* K7Au3O2 (potassium gold oxide) in I4/mmm: r²SCAN mass density 4.08 g/cm3, energy above the convex hull of competing phases 20 meV per atom, cohesive energy of the solid 2.56 eV per atom
* Cs2Zn3S4 (cesium zinc sulfide) in Ibam: r²SCAN mass density 4.23 g/cm3, energy above the convex hull of competing phases -35 meV per atom, cohesive energy of the solid 3.13 eV per atom; vs lab value: density 4.22 g/cm³ (Cs2Mn3S4 type, directly measured density)
* Y7Ni4ScF32 (yttrium nickel scandium fluoride) in Cm: r2SCAN+U mass density 4.46 g/cm3, energy above the convex hull of competing phases 53 meV per atom
* MgScAlO4 (magnesium scandium aluminum oxide) in P2/m: r²SCAN mass density 3.54 g/cm3, energy above the convex hull of competing phases 36 meV per atom, cohesive energy of the solid 6.35 eV per atom
* Nb15C8As in Cm: r²SCAN mass density 7.61 g/cm3, energy above the convex hull of competing phases 170 meV per atom, cohesive energy of the solid 7.14 eV per atom, Fermi-level density of states 0.31 per eV per atom
* intermetallic MnAl2 in I4/mmm: PBEsol mass density 4.63 g/cm3, energy above the convex hull of competing phases 47 meV per atom, Fermi-level density of states 0.53 per eV per atom
* stannite CuZn2GaSe4 in I-42m: r²SCAN mass density 5.41 g/cm3, energy above the convex hull of competing phases 4 meV per atom, cohesive energy of the solid 3.18 eV per atom
* intermetallic Mn2Pt5Al in Pbam: r²SCAN mass density 15.62 g/cm3, energy above the convex hull of competing phases -13 meV per atom, cohesive energy of the solid 5.56 eV per atom, Fermi-level density of states 0.31 per eV per atom
* defect chalcopyrite CdAl2S4 in I-4: r²SCAN mass density 3.07 g/cm3, energy above the convex hull of competing phases -41 meV per atom, cohesive energy of the solid 4.03 eV per atom; vs lab value: density 3.06 g/cm³ (thiogallate)
* CaBi6O4(PO4)4 in P-1: r2SCAN+rVV10 mass density 7.03 g/cm3, energy above the convex hull of competing phases -26 meV per atom, cohesive energy of the solid 5.02 eV per atom
* intermetallic Co2Ni in Pnma: r²SCAN mass density 9.19 g/cm3, energy above the convex hull of competing phases 22 meV per atom, cohesive energy of the solid 4.67 eV per atom, Fermi-level density of states 0.83 per eV per atom
* CaPdPb in Pnma: r²SCAN mass density 8.22 g/cm3, energy above the convex hull of competing phases -43 meV per atom, cohesive energy of the solid 3.70 eV per atom, Fermi-level density of states 0.42 per eV per atom
* AgCdInS3 (silver cadmium indium sulfide) in I-42d: r2SCAN+rVV10 mass density 4.87 g/cm3, energy above the convex hull of competing phases 8 meV per atom, cohesive energy of the solid 3.36 eV per atom
* In3GaAl8P12 in P1: r²SCAN mass density 3.20 g/cm3, energy above the convex hull of competing phases 6 meV per atom, cohesive energy of the solid 3.94 eV per atom
* Sr2W2N5 (strontium tungsten nitride) in C2/m: r²SCAN mass density 7.27 g/cm3, energy above the convex hull of competing phases 49 meV per atom, cohesive energy of the solid 5.75 eV per atom, Fermi-level density of states 0.13 per eV per atom
* Ag16PdSn7Se16S8 in P1: r2SCAN+rVV10 mass density 5.71 g/cm3, energy above the convex hull of competing phases 68 meV per atom, cohesive energy of the solid 3.30 eV per atom
* HfTi7O16 (hafnium titanium oxide) in Imm2, treated as non-magnetic: r2SCANh mass density 5.02 g/cm3
* intermetallic Er2Al in Pnma: r²SCAN mass density 7.90 g/cm3, energy above the convex hull of competing phases -22 meV per atom, Fermi-level density of states 0.71 per eV per atom; vs lab value: density 8.062 g/cm³ (X-ray density)
* Sc5O6 in C2/m: r²SCAN mass density 4.19 g/cm3, energy above the convex hull of competing phases 82 meV per atom, cohesive energy of the solid 6.81 eV per atom, Fermi-level density of states 0.36 per eV per atom
* Tm2PdAs (thulium palladium arsenide) in P21/m: r²SCAN mass density 10.04 g/cm3, energy above the convex hull of competing phases 172 meV per atom, Fermi-level density of states 0.58 per eV per atom
* BaSrTa2O7 in Cmcm: r2SCAN+rVV10 mass density 7.42 g/cm3, energy above the convex hull of competing phases 19 meV per atom, cohesive energy of the solid 7.07 eV per atom
* NbZn15Sn16As24N8 in P1: r²SCAN mass density 5.80 g/cm3, energy above the convex hull of competing phases 149 meV per atom, cohesive energy of the solid 3.05 eV per atom, Fermi-level density of states 0.07 per eV per atom
* PrNbO4 in C2/c: r²SCAN mass density 6.03 g/cm3, energy above the convex hull of competing phases -96 meV per atom
* cubic Sc2O3 in Ia-3: r²SCAN mass density 3.85 g/cm3, energy above the convex hull of competing phases -898 meV per atom, cohesive energy of the solid 7.17 eV per atom; vs lab value: density 3.864 g/cm³ (powder, given as specific gravity), cohesive energy 7.07 eV per atom (heats of formation)